r²SCAN run on rhombohedral InGaNAs (R3m), (11-20) face, thickness t = 3.6 Å finished: theoretical Eg^dir = 1.940 eV
PBE run on orthorhombic strontium stannate (Pnma), (001) face, thickness t = 8.7 Å finished: surface formation energy = 1.1 J/m²
PBEsol run on monoclinic GaNbO4 (gallium niobate) (C2/m), (100) face, thickness t = 17.9 Å finished: surface formation energy = 1.3 J/m²
HSE06@PBE run on RbGaF4, (100) film, thickness t ≈ 7 Å (ordered-cell indices), H substitution at the outermost F sites finished: theoretical Eg = 7.7 eV
PBEsol run on hexagonal Ca2Cd2AlAs (P-6), substitutional Ge on the As site (Ge_As) (next to 3 Ca and 6 Cd), 1-in-6 replacement finished: a = 7.436 Å, c-axis lattice parameter = 8.654 Å, average distance from the dopant site to its 9 nearest neighbors = 2.933 Å, ΔV_atom/V_atom = -0.372 %
HSE06@PBE run on CdAs (Pbca), (010) surface, 7.8 Å film finished: theoretical Eg = 1.2 eV
PBE+D3(BJ) run on TiTe2 (C2/m) finished: density of states N(E) averaged over approximately EF ± 0.4 eV = 0.487 states/eV per atom, directionally averaged bare plasma frequency = 3.474 eV, direction-averaged ρλ = 20.70 10⁻¹⁶ Ω m²
r²SCAN run on tetragonal InGa2P3 (I-4m2), neutral missing Ga atom (v_Ga), periodic cell with 30 atoms finished: average outward displacement of the defect's nearest neighbors = -0.121 Å, largest host-atom relaxation distance = 0.192 Å